DFT results

According to r2SCAN+rVV10, YZnInTe₃ in P2₁/m, monoclinic has an average net Bader charge per Y atom of 1.83 e, an average net Bader charge per Zn atom of 0.54 e, an average net Bader charge per In atom of 0.59 e and an average net Bader charge per Te atom of -0.99 e. According to r2SCAN+rVV10, Rb₂CdGaSb₂ in Ibam, orthorhombic has an average net Bader charge per Rb atom of 0.73 e, an average net Bader charge per Cd atom of 0.20 e, an average net Bader charge per Ga atom of 0.18 e and an average net Bader charge per Sb atom of -0.92 e. At the r2SCAN+rVV10 level, Ba₃NCl₃ in C2/m, monoclinic shows an average net Bader charge per Ba atom of 1.44 e, an average net Bader charge per N atom of -1.78 e and an average net Bader charge per Cl atom of -0.85 e. At the r2SCAN+rVV10 level, SnAs3Te6 in P21/m shows an average net Bader charge per Sn atom of 0.75 e, an average net Bader charge per As atom of 0.15 e and an average net Bader charge per Te atom of -0.20 e. According to r2SCAN meta-GGA, NpPt3 in P63/mmc has an average net Bader charge per Np atom of 1.71 e and an average net Bader charge per Pt atom of -0.57 e. At the r2SCAN+rVV10 level, Rb₃Mn₂S₄ in C2/c, monoclinic shows an average net Bader charge per Rb atom of 0.80 e, an average net Bader charge per Mn atom of 1.19 e and an average net Bader charge per S atom of -1.20 e. At the r2SCAN+rVV10 level, K3GdAs2S8 in C2/c shows an average net Bader charge per K atom of 0.84 e, an average net Bader charge per Gd atom of 1.95 e, an average net Bader charge per As atom of 1.21 e and an average net Bader charge per S atom of -0.86 e. According to r2SCAN+rVV10, YTe₅ in Cmcm, orthorhombic has an average net Bader charge per Y atom of 1.75 e and an average net Bader charge per Te atom of -0.35 e. At the r2SCAN+U level, Ba₃YFe₂O₉ in P3m1, trigonal shows an average net Bader charge per Ba atom of 1.60 e, an average net Bader charge per Y atom of 2.17 e, an average net Bader charge per Fe atom of 1.95 e and an average net Bader charge per O atom of -1.21 e. At the r2SCAN meta-GGA level, Pd₂CuIn in Pmmn, orthorhombic shows an average net Bader charge per Pd atom of -0.45 e, an average net Bader charge per Cu atom of 0.16 e and an average net Bader charge per In atom of 0.74 e. According to r2SCAN meta-GGA, ScNbZn₁₇ in R3m, rhombohedral has an average net Bader charge per Sc atom of 1.52 e, an average net Bader charge per Nb atom of 0.93 e and an average net Bader charge per Zn atom of -0.14 e. At the r2SCAN meta-GGA level, Mg₂B₂O₅ in P1̄, triclinic shows an average net Bader charge per Mg atom of 1.77 e, an average net Bader charge per B atom of 2.42 e and an average net Bader charge per O atom of -1.68 e. According to r2SCAN meta-GGA, Sr₄Rh₂Ga₃ in C2/m, monoclinic has an average net Bader charge per Sr atom of 1.18 e, an average net Bader charge per Rh atom of -1.33 e and an average net Bader charge per Ga atom of -0.68 e. According to r2SCAN meta-GGA, MgHfPt₂Al₂ in P3̄m1, trigonal has an average net Bader charge per Mg atom of 1.61 e, an average net Bader charge per Hf atom of 1.68 e, an average net Bader charge per Pt atom of -3.33 e and an average net Bader charge per Al atom of 1.68 e. According to r2SCAN meta-GGA, Rh₄ZnGa₃ in Pmmm, orthorhombic has an average net Bader charge per Rh atom of -0.63 e, an average net Bader charge per Zn atom of 0.51 e and an average net Bader charge per Ga atom of 0.67 e. At the r2SCAN meta-GGA level, SrNi₂Zn₂ in I4/mmm, tetragonal shows an average net Bader charge per Sr atom of 1.34 e, an average net Bader charge per Ni atom of -0.63 e and an average net Bader charge per Zn atom of -0.04 e. At the r2SCAN meta-GGA level, Zr₂MoGa in P4/mmm, tetragonal shows an average net Bader charge per Zr atom of 1.16 e, an average net Bader charge per Mo atom of -1.09 e and an average net Bader charge per Ga atom of -1.24 e. At the r2SCAN+rVV10 level, Na8Bi2Te in Immm shows an average net Bader charge per Na atom of 0.78 e, an average net Bader charge per Bi atom of -2.27 e and an average net Bader charge per Te atom of -1.74 e. According to r2SCAN+rVV10, Ba₂Cd₂O₂TeS in P3m1, trigonal has an average net Bader charge per Ba atom of 1.51 e, an average net Bader charge per Cd atom of 0.82 e, an average net Bader charge per O atom of -1.36 e, an average net Bader charge per Te atom of -0.85 e and an average net Bader charge per S atom of -1.11 e. According to r2SCAN+rVV10, C₁₂H₁₀N₂O in Pc, monoclinic has an average net Bader charge per C atom of 0.23 e, an average net Bader charge per H atom of 0.11 e, an average net Bader charge per O atom of -1.24 e and an average net Bader charge per N atom of -1.32 e. According to r2SCAN meta-GGA, ZrNiP2 in Pnma has an average net Bader charge per Zr atom of 1.73 e, an average net Bader charge per Ni atom of 0.02 e and an average net Bader charge per P atom of -0.88 e. At the r2SCAN meta-GGA level, ScRh4Zn3 in R-3m shows an average net Bader charge per Sc atom of 1.58 e, an average net Bader charge per Rh atom of -0.68 e and an average net Bader charge per Zn atom of 0.38 e. According to r2SCAN meta-GGA, Ca8PtAu2 in C2/m has an average net Bader charge per Ca atom of 1.16 e, an average net Bader charge per Pt atom of -3.29 e and an average net Bader charge per Au atom of -2.99 e. According to r2SCAN meta-GGA, ThFe₄P₂ in Pnnm, orthorhombic has an average net Bader charge per Th atom of 1.76 e, an average net Bader charge per Fe atom of 0.19 e and an average net Bader charge per P atom of -1.25 e.